According to PBEsol, Co solute at the Σ9 (114)[1-10] STGB in bcc W (1.17 solute atoms per nm²) (remark: the same calculation in r2SCAN missed its lab check) has a segregation energy at the most stable site, relative to the most stable site in bulk W (negative = bound) of -1.68 eV.